Relaxed structures from a DFT study of the reaction OH* + H2S → SH* + H2O (surface group's replacement) on hydroxylated wurtzite ZnO(0001), with 5.6 bridging OH per nm²

They can include metastable forms and reference structures, such as a clean host or a free molecule. Learned potentials proposed many of the starting structures, and made any amorphous part.

A slab (H14O54SZn48), relaxed in r2SCAN+rVV10 with the first 54 atoms held:
117
Lattice="11.174 0 0 -5.587 9.677 0 0 0 27.5" pbc="T T F"
H 0.863 1.576 6
H 6.45 1.576 6
H 0.863 4.802 6
H 6.45 4.801 6
H 0.863 8.027 6
H 6.45 8.027 6
O 0.86 1.577 6.964
O 6.447 1.577 6.964
O 3.672 3.197 6.997
O 9.259 3.197 6.997
O 0.86 4.803 6.964
O 6.447 4.803 6.964
O -1.915 6.423 6.997
O 3.672 6.423 6.997
O 0.86 8.028 6.964
O 6.447 8.029 6.964
O -1.915 9.648 6.997
O 3.672 9.649 6.997
Zn 4.475 1.585 7.592
Zn 10.062 1.585 7.592
Zn 1.898 3.19 7.625
Zn 7.486 3.19 7.625
Zn -1.112 4.81 7.592
Zn 4.475 4.81 7.592
Zn -3.689 6.416 7.625
Zn 1.899 6.416 7.625
Zn -1.112 8.036 7.592
Zn 4.475 8.036 7.592
Zn -3.689 9.642 7.625
Zn 1.898 9.642 7.625
O 4.606 1.587 9.586
O 10.193 1.587 9.586
O 1.751 3.179 9.559
O 7.339 3.179 9.559
O -0.981 4.812 9.586
O 4.606 4.812 9.586
O 1.752 6.405 9.559
O 7.339 6.405 9.559
O -0.981 8.038 9.586
O 4.606 8.038 9.586
O -3.836 9.63 9.559
O 1.751 9.63 9.559
Zn 3.638 3.2 10.166
Zn 9.225 3.2 10.166
Zn -1.949 6.425 10.166
Zn 3.638 6.425 10.166
Zn -1.949 9.651 10.166
Zn 3.638 9.651 10.166
Zn 0.864 1.565 10.272
Zn 6.451 1.565 10.272
Zn 0.864 4.791 10.272
Zn 6.451 4.79 10.272
Zn 0.864 8.016 10.272
Zn 6.451 8.016 10.272
O 3.601 3.213 12.138
O 9.162 3.201 12.132
O 3.584 6.431 12.118
O -1.99 6.465 12.13
O -1.954 9.618 12.14
O 3.61 9.663 12.139
O 0.889 1.534 12.242
O 6.477 1.593 12.221
O 0.878 4.756 12.222
O 6.432 4.784 12.227
O 0.907 8.041 12.227
O 6.432 8.017 12.217
Zn -1.045 4.825 12.642
Zn 4.568 1.588 12.676
Zn 10.141 1.602 12.708
Zn 4.528 8.027 12.747
Zn 4.532 4.845 12.769
Zn -0.975 8.027 12.776
Zn 1.8 3.149 12.91
Zn 1.784 6.399 12.918
Zn 7.347 6.399 12.884
Zn -3.768 9.579 12.899
Zn 1.797 9.666 12.935
Zn 7.356 3.201 12.972
O 4.523 1.609 14.598
O -1.074 4.887 14.566
O 10.161 1.685 14.659
O 4.43 4.915 14.7
O -0.889 8.008 14.74
O 4.48 8.059 14.679
O 7.346 6.401 14.844
O 7.424 0.093 14.923
O 1.695 6.303 14.861
O -3.702 9.502 14.904
O 1.787 3.057 14.964
O 7.373 3.246 14.972
Zn -1.955 6.478 15.243
Zn 9.324 0.043 15.346
Zn 3.723 3.225 15.321
Zn -1.889 3.29 15.331
Zn 0.721 4.687 15.316
Zn -1.797 9.641 15.341
Zn 0.79 1.398 15.381
Zn 6.268 7.969 15.545
Zn 6.255 1.645 15.588
Zn 6.225 4.853 15.593
Zn 3.605 6.517 15.576
Zn 0.903 8.137 15.622
O 5.274 0.092 16.728
O 10.957 0.117 16.682
O 5.266 3.23 16.705
O 5.476 6.464 16.738
O -0.547 3.871 16.843
H -1.096 5.296 17.278
O -1.477 6.236 17.27
H -0.753 6.815 17.549
S 2.132 7.317 17.502
H 10.922 0.124 17.642
H -0.255 3.288 17.551
H 5.175 0.152 17.682
H 5.141 3.247 17.657
H 5.37 6.504 17.692
H 2.64 8.448 18.021

A slab (H14O54SZn48), relaxed in r2SCAN+rVV10 with the first 54 atoms held:
117
Lattice="11.174 0 0 -5.587 9.677 0 0 0 27.5" pbc="T T F"
H 0.863 1.576 6
H 6.45 1.576 6
H 0.863 4.802 6
H 6.45 4.801 6
H 0.863 8.027 6
H 6.45 8.027 6
O 0.86 1.577 6.964
O 6.447 1.577 6.964
O 3.672 3.197 6.997
O 9.259 3.197 6.997
O 0.86 4.803 6.964
O 6.447 4.803 6.964
O -1.915 6.423 6.997
O 3.672 6.423 6.997
O 0.86 8.028 6.964
O 6.447 8.029 6.964
O -1.915 9.648 6.997
O 3.672 9.649 6.997
Zn 4.475 1.585 7.592
Zn 10.062 1.585 7.592
Zn 1.898 3.19 7.625
Zn 7.486 3.19 7.625
Zn -1.112 4.81 7.592
Zn 4.475 4.81 7.592
Zn -3.689 6.416 7.625
Zn 1.899 6.416 7.625
Zn -1.112 8.036 7.592
Zn 4.475 8.036 7.592
Zn -3.689 9.642 7.625
Zn 1.898 9.642 7.625
O 4.606 1.587 9.586
O 10.193 1.587 9.586
O 1.751 3.179 9.559
O 7.339 3.179 9.559
O -0.981 4.812 9.586
O 4.606 4.812 9.586
O 1.752 6.405 9.559
O 7.339 6.405 9.559
O -0.981 8.038 9.586
O 4.606 8.038 9.586
O -3.836 9.63 9.559
O 1.751 9.63 9.559
Zn 3.638 3.2 10.166
Zn 9.225 3.2 10.166
Zn -1.949 6.425 10.166
Zn 3.638 6.425 10.166
Zn -1.949 9.651 10.166
Zn 3.638 9.651 10.166
Zn 0.864 1.565 10.272
Zn 6.451 1.565 10.272
Zn 0.864 4.791 10.272
Zn 6.451 4.79 10.272
Zn 0.864 8.016 10.272
Zn 6.451 8.016 10.272
O 3.579 3.194 12.125
O 9.168 3.193 12.126
O -2.006 6.422 12.133
O 3.59 6.425 12.128
O -2.007 9.644 12.129
O 3.583 9.637 12.13
O 0.883 1.579 12.228
O 6.476 1.57 12.232
O 0.888 4.801 12.229
O 6.474 4.797 12.228
O 0.883 8.025 12.232
O 6.477 8.027 12.226
Zn 4.556 1.582 12.668
Zn 10.141 1.578 12.674
Zn -1.03 4.805 12.669
Zn 4.557 4.806 12.672
Zn -1.032 8.036 12.686
Zn 4.567 8.033 12.699
Zn 1.787 6.413 12.949
Zn 1.779 3.187 12.957
Zn 7.368 3.187 12.955
Zn 7.358 6.414 12.959
Zn -3.815 9.641 12.958
Zn 1.783 9.635 12.959
O 4.535 1.585 14.594
O 10.109 1.579 14.597
O -1.049 4.804 14.598
O 4.533 4.8 14.596
O -1.05 8.043 14.623
O 4.572 8.033 14.625
O 1.795 3.195 14.965
O 7.382 3.18 14.964
O 1.816 6.414 14.952
O 7.377 6.4 14.962
O 1.796 9.627 14.975
O -3.799 9.663 14.957
Zn 3.711 3.194 15.307
Zn 9.299 3.192 15.306
Zn -1.877 6.414 15.27
Zn 3.733 6.422 15.305
Zn 3.719 9.637 15.316
Zn -1.889 9.664 15.297
Zn 6.262 1.566 15.55
Zn 0.663 1.584 15.564
Zn 0.685 4.807 15.559
Zn 6.258 4.793 15.557
Zn 0.692 8.012 15.56
Zn 6.296 8.041 15.645
O -0.317 3.198 16.695
O 5.273 3.181 16.699
O -0.277 6.414 16.691
O 5.266 6.388 16.719
O -0.345 9.648 16.726
O 5.251 9.671 16.707
H -0.445 3.169 17.647
H 5.135 3.218 17.649
H -0.339 6.365 17.649
H -1.89 8.184 17.589
H 10.728 -0.001 17.661
H 5.189 0.179 17.663
H 5.088 6.37 17.663
H -3.049 6.632 17.846
S -3.142 7.955 18.059

A slab (H14O54SZn48), relaxed in r2SCAN+rVV10 with the first 54 atoms held:
117
Lattice="11.174 0 0 -5.587 9.677 0 0 0 27.5" pbc="T T F"
H 0.863 1.576 6
H 6.45 1.576 6
H 0.863 4.802 6
H 6.45 4.801 6
H 0.863 8.027 6
H 6.45 8.027 6
O 0.86 1.577 6.964
O 6.447 1.577 6.964
O 3.672 3.197 6.997
O 9.259 3.197 6.997
O 0.86 4.803 6.964
O 6.447 4.803 6.964
O -1.915 6.423 6.997
O 3.672 6.423 6.997
O 0.86 8.028 6.964
O 6.447 8.029 6.964
O -1.915 9.648 6.997
O 3.672 9.649 6.997
Zn 4.475 1.585 7.592
Zn 10.062 1.585 7.592
Zn 1.898 3.19 7.625
Zn 7.486 3.19 7.625
Zn -1.112 4.81 7.592
Zn 4.475 4.81 7.592
Zn -3.689 6.416 7.625
Zn 1.899 6.416 7.625
Zn -1.112 8.036 7.592
Zn 4.475 8.036 7.592
Zn -3.689 9.642 7.625
Zn 1.898 9.642 7.625
O 4.606 1.587 9.586
O 10.193 1.587 9.586
O 1.751 3.179 9.559
O 7.339 3.179 9.559
O -0.981 4.812 9.586
O 4.606 4.812 9.586
O 1.752 6.405 9.559
O 7.339 6.405 9.559
O -0.981 8.038 9.586
O 4.606 8.038 9.586
O -3.836 9.63 9.559
O 1.751 9.63 9.559
Zn 3.638 3.2 10.166
Zn 9.225 3.2 10.166
Zn -1.949 6.425 10.166
Zn 3.638 6.425 10.166
Zn -1.949 9.651 10.166
Zn 3.638 9.651 10.166
Zn 0.864 1.565 10.272
Zn 6.451 1.565 10.272
Zn 0.864 4.791 10.272
Zn 6.451 4.79 10.272
Zn 0.864 8.016 10.272
Zn 6.451 8.016 10.272
O 3.578 3.19 12.141
O 9.204 3.158 12.13
O -2.002 6.404 12.136
O 3.603 6.434 12.15
O -1.957 9.613 12.139
O 3.601 9.633 12.127
O 0.85 1.624 12.208
O 6.464 1.632 12.221
O 0.904 4.795 12.229
O 6.469 4.833 12.226
O 0.898 8.013 12.243
O 6.421 7.991 12.208
Zn 4.558 1.593 12.676
Zn -1.015 4.785 12.676
Zn 4.557 4.809 12.699
Zn -1.006 7.974 12.711
Zn 10.14 1.545 12.787
Zn 4.542 8.045 12.811
Zn -3.863 9.642 12.763
Zn 7.377 0.003 12.867
Zn 7.406 3.247 12.91
Zn 1.776 3.183 12.999
Zn 1.807 6.383 12.959
Zn 7.369 6.438 12.981
O 4.54 1.508 14.641
O -1.022 4.747 14.589
O 4.533 4.772 14.63
O 10.108 1.45 14.717
O -0.989 7.961 14.696
O -3.822 9.641 14.682
O 7.276 0.102 14.838
O 4.506 8.079 14.754
O 7.445 3.32 14.909
Zn -1.98 9.558 14.937
O 1.809 3.162 15.002
O 1.803 6.376 14.991
O 7.407 6.482 14.973
Zn 9.352 3.132 15.342
Zn 0.865 8.079 15.349
Zn 6.346 1.749 15.379
Zn 3.721 3.155 15.352
Zn -1.866 6.326 15.39
Zn 3.741 6.401 15.385
Zn 3.581 9.63 15.547
Zn 0.667 4.753 15.614
Zn 6.286 4.874 15.568
Zn 6.328 8.114 15.642
Zn 0.734 1.492 15.653
O -0.332 3.121 16.741
O 5.346 3.059 16.662
O 5.293 6.318 16.74
O -0.569 6.043 16.929
O -4.863 9.631 16.959
O 0.292 8.417 17.269
H -0.036 7.483 17.444
H 5.27 2.907 17.609
H -0.878 5.403 17.577
H 5.595 9.652 17.606
H -0.462 2.911 17.67
H 5.207 6.205 17.69
H 1.12 8.606 17.762
S 3.188 9.46 17.826
H 3.81 8.271 17.921

A slab (H14O54SZn48), relaxed in r2SCAN+rVV10 with the first 54 atoms held:
117
Lattice="11.174 0 0 -5.587 9.677 0 0 0 27.5" pbc="T T F"
H 0.863 1.576 6
H 6.45 1.576 6
H 0.863 4.802 6
H 6.45 4.802 6
H 0.863 8.027 6
H 6.45 8.027 6
O 0.86 1.577 6.964
O 6.447 1.577 6.964
O 3.672 3.197 6.997
O 9.259 3.197 6.997
O 0.86 4.803 6.964
O 6.447 4.803 6.964
O -1.915 6.423 6.997
O 3.672 6.423 6.997
O 0.86 8.028 6.964
O 6.447 8.029 6.964
O -1.915 9.648 6.997
O 3.672 9.648 6.997
Zn 4.475 1.585 7.592
Zn 10.062 1.585 7.592
Zn 1.898 3.19 7.626
Zn 7.486 3.19 7.626
Zn -1.112 4.81 7.592
Zn 4.475 4.81 7.592
Zn -3.688 6.416 7.626
Zn 1.898 6.416 7.626
Zn -1.112 8.036 7.592
Zn 4.475 8.036 7.592
Zn -3.688 9.642 7.626
Zn 1.898 9.642 7.626
O 4.606 1.587 9.586
O 10.193 1.587 9.586
O 1.752 3.179 9.559
O 7.339 3.179 9.559
O -0.981 4.812 9.586
O 4.606 4.812 9.586
O 1.752 6.405 9.559
O 7.339 6.405 9.559
O -0.981 8.038 9.586
O 4.606 8.038 9.586
O -3.836 9.63 9.559
O 1.752 9.63 9.559
Zn 3.638 3.2 10.166
Zn 9.225 3.2 10.166
Zn -1.949 6.425 10.166
Zn 3.638 6.425 10.166
Zn -1.949 9.651 10.166
Zn 3.638 9.651 10.166
Zn 0.864 1.565 10.272
Zn 6.451 1.565 10.272
Zn 0.864 4.791 10.272
Zn 6.451 4.79 10.272
Zn 0.864 8.016 10.272
Zn 6.451 8.016 10.272
O 3.584 3.175 12.134
O 9.173 3.191 12.123
O 3.589 6.386 12.132
O -1.957 6.451 12.135
O -2 9.596 12.137
O 3.58 9.632 12.12
O 0.872 1.59 12.22
O 6.468 1.603 12.232
O 0.895 4.788 12.22
O 6.471 4.837 12.241
O 0.899 8.019 12.237
O 6.44 8.037 12.216
Zn 4.541 1.549 12.661
Zn 10.135 1.566 12.689
Zn -1.017 4.807 12.667
Zn 4.547 4.782 12.71
Zn 4.53 8.015 12.698
Zn -0.986 8.037 12.799
Zn 7.379 3.221 12.913
Zn 7.407 6.468 12.898
Zn -3.827 9.649 12.915
Zn 1.779 9.646 12.937
Zn 1.777 3.184 12.974
Zn 1.783 6.394 12.961
O 4.527 1.467 14.586
O 10.065 1.535 14.607
O -1.061 4.777 14.578
O 4.467 7.969 14.623
O 4.562 4.698 14.66
O -0.917 8.047 14.76
O 7.345 0.056 14.922
O -3.717 6.541 14.898
O -3.864 9.646 14.893
O 1.802 3.148 14.97
O 7.369 3.305 14.967
O 1.809 6.32 14.95
Zn 3.71 3.082 15.34
Zn 9.308 3.175 15.304
Zn -1.976 9.574 15.3
Zn 6.31 1.672 15.363
Zn 6.364 4.971 15.372
Zn 3.708 6.334 15.356
Zn -1.818 6.401 15.364
Zn 3.664 9.597 15.362
Zn 6.225 8.061 15.55
Zn 0.635 1.545 15.579
Zn 0.656 4.732 15.604
Zn 0.861 7.947 15.678
O -0.325 3.085 16.683
O 5.355 6.307 16.659
O 5.256 9.575 16.687
O 5.049 2.537 16.845
O -0.409 6.13 16.752
O 4.019 0.164 17.307
H 4.382 1.098 17.318
H -0.435 3.115 17.636
H 5.329 3.128 17.551
H 5.271 6.32 17.617
H -0.799 9.295 17.589
H 5.111 9.513 17.636
H 7.404 0.08 17.693
H -0.468 6.219 17.706
S 1.386 8.493 17.865

A slab (H12O53SZn48), relaxed in r2SCAN+rVV10 with the first 54 atoms held:
114
Lattice="11.174 0 0 -5.587 9.677 0 0 0 27.5" pbc="T T F"
H 0.863 1.576 6
H 6.45 1.576 6
H 0.863 4.802 6
H 6.45 4.801 6
H 0.863 8.027 6
H 6.45 8.027 6
O 0.86 1.577 6.964
O 6.447 1.577 6.964
O 3.672 3.197 6.997
O 9.259 3.197 6.997
O 0.86 4.803 6.964
O 6.447 4.803 6.964
O -1.915 6.423 6.997
O 3.672 6.423 6.997
O 0.86 8.028 6.964
O 6.447 8.029 6.964
O -1.915 9.648 6.997
O 3.672 9.649 6.997
Zn 4.475 1.585 7.592
Zn 10.062 1.585 7.592
Zn 1.898 3.19 7.625
Zn 7.486 3.19 7.625
Zn -1.112 4.81 7.592
Zn 4.475 4.81 7.592
Zn -3.689 6.416 7.625
Zn 1.899 6.416 7.625
Zn -1.112 8.036 7.592
Zn 4.475 8.036 7.592
Zn -3.689 9.642 7.625
Zn 1.898 9.642 7.625
O 4.606 1.587 9.586
O 10.193 1.587 9.586
O 1.751 3.179 9.559
O 7.339 3.179 9.559
O -0.981 4.812 9.586
O 4.606 4.812 9.586
O 1.752 6.405 9.559
O 7.339 6.405 9.559
O -0.981 8.038 9.586
O 4.606 8.038 9.586
O -3.836 9.63 9.559
O 1.751 9.63 9.559
Zn 3.638 3.2 10.166
Zn 9.225 3.2 10.166
Zn -1.949 6.425 10.166
Zn 3.638 6.425 10.166
Zn -1.949 9.651 10.166
Zn 3.638 9.651 10.166
Zn 0.864 1.565 10.272
Zn 6.451 1.565 10.272
Zn 0.864 4.791 10.272
Zn 6.451 4.79 10.272
Zn 0.864 8.016 10.272
Zn 6.451 8.016 10.272
O 3.614 3.173 12.126
O 9.189 3.213 12.13
O -2.017 6.413 12.11
O 3.565 6.416 12.144
O -1.99 9.62 12.134
O 3.602 9.661 12.128
O 0.889 1.551 12.224
O 6.48 1.6 12.225
O 0.894 4.798 12.248
O 6.452 4.792 12.216
O 6.45 8.045 12.217
O 0.884 8.031 12.253
Zn 4.569 1.552 12.696
Zn 10.153 1.602 12.699
Zn -1.037 4.831 12.709
Zn 4.552 4.805 12.702
Zn -1.047 7.998 12.717
Zn 4.547 8.032 12.694
Zn 1.805 3.154 12.897
Zn 7.346 6.418 12.909
Zn 1.797 9.671 12.91
Zn 7.387 3.213 12.955
Zn 1.771 6.417 12.973
Zn -3.792 9.623 12.966
O 4.572 1.486 14.628
O 10.141 1.649 14.629
O 4.488 4.789 14.631
O -1.02 4.903 14.635
O -1.059 7.898 14.643
O 4.465 8.038 14.622
O 7.412 0.05 14.919
O 1.857 3.1 14.895
O 7.429 3.247 14.947
O 7.266 6.432 14.853
O -3.759 9.607 14.963
O 1.725 6.418 15.077
Zn 9.325 0.023 15.307
Zn 3.761 3.121 15.301
Zn -1.836 3.281 15.366
Zn 0.761 4.673 15.391
Zn 3.695 6.41 15.354
Zn 0.723 8.143 15.421
Zn -1.844 9.547 15.36
Zn 6.321 1.641 15.536
Zn -2.029 6.392 15.461
Zn 0.712 1.541 15.568
Zn 6.264 4.83 15.579
Zn 6.238 8.02 15.551
O 5.331 3.134 16.67
O -0.189 3.301 16.668
O 5.263 6.414 16.707
O -0.266 9.443 16.705
O 5.303 9.67 16.677
H 10.779 0.018 17.631
H 5.239 3.07 17.624
H -0.375 3.515 17.588
H -0.467 9.11 17.586
S -1.987 6.087 17.719
H 5.158 6.398 17.663
H -3.202 6.618 17.941

A slab (H12O53SZn48), relaxed in r2SCAN+rVV10 with the first 54 atoms held:
114
Lattice="11.174 0 0 -5.587 9.677 0 0 0 27.5" pbc="T T F"
H 0.863 1.576 6
H 6.45 1.576 6
H 0.863 4.802 6
H 6.45 4.801 6
H 0.863 8.027 6
H 6.45 8.027 6
O 0.86 1.577 6.964
O 6.447 1.577 6.964
O 3.672 3.197 6.997
O 9.259 3.197 6.997
O 0.86 4.803 6.964
O 6.447 4.803 6.964
O -1.915 6.423 6.997
O 3.672 6.423 6.997
O 0.86 8.028 6.964
O 6.447 8.029 6.964
O -1.915 9.648 6.997
O 3.672 9.649 6.997
Zn 4.475 1.585 7.592
Zn 10.062 1.585 7.592
Zn 1.898 3.19 7.625
Zn 7.486 3.19 7.625
Zn -1.112 4.81 7.592
Zn 4.475 4.81 7.592
Zn -3.689 6.416 7.625
Zn 1.899 6.416 7.625
Zn -1.112 8.036 7.592
Zn 4.475 8.036 7.592
Zn -3.689 9.642 7.625
Zn 1.898 9.642 7.625
O 4.606 1.587 9.586
O 10.193 1.587 9.586
O 1.751 3.179 9.559
O 7.339 3.179 9.559
O -0.981 4.812 9.586
O 4.606 4.812 9.586
O 1.752 6.405 9.559
O 7.339 6.405 9.559
O -0.981 8.038 9.586
O 4.606 8.038 9.586
O -3.836 9.63 9.559
O 1.751 9.63 9.559
Zn 3.638 3.2 10.166
Zn 9.225 3.2 10.166
Zn -1.949 6.425 10.166
Zn 3.638 6.425 10.166
Zn -1.949 9.651 10.166
Zn 3.638 9.651 10.166
Zn 0.864 1.565 10.272
Zn 6.451 1.565 10.272
Zn 0.864 4.791 10.272
Zn 6.451 4.79 10.272
Zn 0.864 8.016 10.272
Zn 6.451 8.016 10.272
O 3.606 3.179 12.126
O 9.184 3.211 12.133
O -2.015 6.42 12.111
O 3.563 6.417 12.142
O -1.991 9.626 12.131
O 3.608 9.657 12.125
O 0.893 1.553 12.222
O 6.478 1.598 12.224
O 0.886 4.796 12.248
O 6.455 4.792 12.219
O 0.891 8.03 12.249
O 6.454 8.036 12.219
Zn 4.565 1.56 12.691
Zn 10.156 1.599 12.69
Zn -1.043 4.833 12.713
Zn 4.551 4.807 12.694
Zn -1.039 8.007 12.706
Zn 4.551 8.027 12.697
Zn 1.799 3.159 12.909
Zn 7.353 6.416 12.921
Zn 1.802 9.67 12.906
Zn 7.381 3.207 12.959
Zn 1.768 6.41 12.973
Zn -3.794 9.621 12.963
O 4.563 1.508 14.62
O 10.154 1.64 14.618
O 4.48 4.796 14.621
O -1.049 4.903 14.64
O -1.034 7.935 14.632
O 4.485 8.029 14.624
O 7.433 0.045 14.907
O 1.841 3.113 14.908
O 7.298 6.411 14.874
O 7.413 3.23 14.959
O -3.758 9.601 14.96
O 1.723 6.415 15.072
Zn 9.341 0.014 15.304
Zn 3.748 3.135 15.302
Zn -1.843 3.258 15.329
Zn -1.845 9.565 15.343
Zn 0.727 4.691 15.432
Zn 3.69 6.413 15.352
Zn 0.743 8.147 15.416
Zn -1.999 6.426 15.468
Zn 0.718 1.538 15.565
Zn 6.304 1.614 15.56
Zn 6.247 4.822 15.558
Zn 6.255 8.004 15.576
O 5.311 3.15 16.677
O -0.223 3.293 16.671
O 5.268 6.409 16.697
O -0.22 9.516 16.675
O 5.311 9.672 16.677
H 10.789 0.028 17.631
H 5.185 3.109 17.628
H -0.351 3.563 17.586
H -0.379 9.296 17.599
H 5.198 6.417 17.656
S -1.586 6.598 17.703
H -2.333 5.549 18.091

A slab (H12O53SZn48), relaxed in r2SCAN+rVV10 with the first 54 atoms held:
114
Lattice="11.174 0 0 -5.587 9.677 0 0 0 27.5" pbc="T T F"
H 0.863 1.576 6
H 6.45 1.576 6
H 0.863 4.802 6
H 6.45 4.801 6
H 0.863 8.027 6
H 6.45 8.027 6
O 0.86 1.577 6.964
O 6.447 1.577 6.964
O 3.672 3.197 6.997
O 9.259 3.197 6.997
O 0.86 4.803 6.964
O 6.447 4.803 6.964
O -1.915 6.423 6.997
O 3.672 6.423 6.997
O 0.86 8.028 6.964
O 6.447 8.029 6.964
O -1.915 9.648 6.997
O 3.672 9.649 6.997
Zn 4.475 1.585 7.592
Zn 10.062 1.585 7.592
Zn 1.898 3.19 7.625
Zn 7.486 3.19 7.625
Zn -1.112 4.81 7.592
Zn 4.475 4.81 7.592
Zn -3.689 6.416 7.625
Zn 1.899 6.416 7.625
Zn -1.112 8.036 7.592
Zn 4.475 8.036 7.592
Zn -3.689 9.642 7.625
Zn 1.898 9.642 7.625
O 4.606 1.587 9.586
O 10.193 1.587 9.586
O 1.751 3.179 9.559
O 7.339 3.179 9.559
O -0.981 4.812 9.586
O 4.606 4.812 9.586
O 1.752 6.405 9.559
O 7.339 6.405 9.559
O -0.981 8.038 9.586
O 4.606 8.038 9.586
O -3.836 9.63 9.559
O 1.751 9.63 9.559
Zn 3.638 3.2 10.166
Zn 9.225 3.2 10.166
Zn -1.949 6.425 10.166
Zn 3.638 6.425 10.166
Zn -1.949 9.651 10.166
Zn 3.638 9.651 10.166
Zn 0.864 1.565 10.272
Zn 6.451 1.565 10.272
Zn 0.864 4.791 10.272
Zn 6.451 4.79 10.272
Zn 0.864 8.016 10.272
Zn 6.451 8.016 10.272
O 3.617 3.209 12.133
O 9.163 3.199 12.133
O 3.577 6.424 12.122
O -1.978 9.625 12.145
O 3.605 9.651 12.129
O 0.893 1.538 12.223
O 6.483 1.592 12.221
O 0.884 4.76 12.223
O 6.422 4.773 12.224
O -1.982 6.45 12.162
O 0.909 8.041 12.225
O 6.432 8.052 12.214
Zn 4.572 1.584 12.68
Zn 10.151 1.586 12.687
Zn -1.023 4.793 12.655
Zn 4.526 8.022 12.746
Zn -0.967 8.064 12.746
Zn 4.522 4.842 12.786
Zn 7.296 6.411 12.828
Zn 1.812 3.139 12.899
Zn 1.779 6.402 12.938
Zn 1.803 9.666 12.94
Zn 7.36 3.197 12.979
Zn -3.787 9.613 12.966
O 4.558 1.578 14.6
O 10.159 1.642 14.615
O -1.05 4.851 14.617
O 4.443 4.91 14.721
O -0.899 8.001 14.737
O 4.489 8.022 14.671
O 7.324 6.417 14.798
O 7.434 0.075 14.92
O 1.845 3.056 14.902
O 1.668 6.315 14.885
Zn -1.982 6.47 14.907
O 7.395 3.252 14.981
O -3.725 9.564 14.965
Zn 9.337 0.017 15.326
Zn 3.751 3.197 15.316
Zn 9.307 3.228 15.343
Zn 0.769 4.656 15.349
Zn -1.814 9.639 15.365
Zn 0.728 1.514 15.55
Zn 6.281 1.623 15.591
Zn 6.242 4.848 15.608
Zn 3.608 6.502 15.579
Zn 6.265 8.008 15.581
Zn 0.911 8.126 15.662
O 5.304 0.03 16.711
O 10.914 0.058 16.688
O 5.289 3.189 16.706
O -0.251 3.363 16.669
O 5.608 6.447 16.76
S 2.429 7.544 17.512
H 10.771 0.071 17.637
H -0.325 3.467 17.621
H 5.26 0.01 17.67
H 5.156 3.176 17.658
H 5.399 6.501 17.696
H 1.756 6.429 17.848

A slab (H12O53SZn48), relaxed in r2SCAN+rVV10 with the first 54 atoms held:
114
Lattice="11.174 0 0 -5.587 9.677 0 0 0 27.5" pbc="T T F"
H 0.863 1.576 6
H 6.45 1.576 6
H 0.863 4.802 6
H 6.45 4.802 6
H 0.863 8.027 6
H 6.45 8.027 6
O 0.86 1.577 6.964
O 6.447 1.577 6.964
O 3.672 3.197 6.997
O 9.259 3.197 6.997
O 0.86 4.803 6.964
O 6.447 4.803 6.964
O -1.915 6.423 6.997
O 3.672 6.423 6.997
O 0.86 8.028 6.964
O 6.447 8.029 6.964
O -1.915 9.648 6.997
O 3.672 9.648 6.997
Zn 4.475 1.585 7.592
Zn 10.062 1.585 7.592
Zn 1.898 3.19 7.626
Zn 7.486 3.19 7.626
Zn -1.112 4.81 7.592
Zn 4.475 4.81 7.592
Zn -3.688 6.416 7.626
Zn 1.898 6.416 7.626
Zn -1.112 8.036 7.592
Zn 4.475 8.036 7.592
Zn -3.688 9.642 7.626
Zn 1.898 9.642 7.626
O 4.606 1.587 9.586
O 10.193 1.587 9.586
O 1.752 3.179 9.559
O 7.339 3.179 9.559
O -0.981 4.812 9.586
O 4.606 4.812 9.586
O 1.752 6.405 9.559
O 7.339 6.405 9.559
O -0.981 8.038 9.586
O 4.606 8.038 9.586
O -3.836 9.63 9.559
O 1.752 9.63 9.559
Zn 3.638 3.2 10.166
Zn 9.225 3.2 10.166
Zn -1.949 6.425 10.166
Zn 3.638 6.425 10.166
Zn -1.949 9.651 10.166
Zn 3.638 9.651 10.166
Zn 0.864 1.565 10.272
Zn 6.451 1.565 10.272
Zn 0.864 4.791 10.272
Zn 6.451 4.79 10.272
Zn 0.864 8.016 10.272
Zn 6.451 8.016 10.272
O 3.604 3.178 12.125
O 9.183 3.212 12.133
O -2.014 6.418 12.112
O 3.563 6.419 12.141
O -1.993 9.625 12.131
O 3.608 9.657 12.124
O 0.893 1.553 12.223
O 6.477 1.596 12.223
O 0.886 4.799 12.249
O 6.454 4.792 12.22
O 0.89 8.03 12.247
O 6.456 8.035 12.22
Zn 4.564 1.559 12.69
Zn 10.155 1.599 12.686
Zn -1.041 4.832 12.712
Zn 4.549 4.808 12.692
Zn -1.04 8.007 12.705
Zn 4.552 8.028 12.695
Zn 1.799 3.16 12.91
Zn 7.354 6.413 12.923
Zn 1.801 9.669 12.906
Zn 7.378 3.205 12.959
Zn 1.77 6.414 12.974
Zn -3.794 9.621 12.964
O 4.558 1.512 14.619
O 10.151 1.639 14.615
O 4.479 4.799 14.62
O -1.051 4.899 14.642
O -1.036 7.939 14.63
O 4.486 8.03 14.622
O 7.431 0.045 14.906
O 1.837 3.118 14.909
O 7.299 6.409 14.878
O 7.41 3.227 14.961
O -3.761 9.601 14.961
O 1.722 6.415 15.071
Zn 9.337 0.013 15.304
Zn 3.743 3.138 15.302
Zn -1.847 3.254 15.327
Zn -1.846 9.568 15.344
Zn 0.724 4.692 15.434
Zn 3.689 6.417 15.354
Zn 0.741 8.146 15.417
Zn -1.997 6.427 15.465
Zn 0.714 1.539 15.565
Zn 6.297 1.613 15.561
Zn 6.244 4.822 15.557
Zn 6.254 8.005 15.573
O 5.304 3.154 16.677
O -0.229 3.287 16.67
O 5.264 6.413 16.699
O -0.222 9.527 16.671
O 5.305 9.672 16.677
H 10.784 0.026 17.631
H 5.18 3.116 17.629
H -0.347 3.524 17.595
H -0.377 9.306 17.595
H 5.192 6.421 17.657
S -1.536 6.634 17.69
H -2.213 5.555 18.121
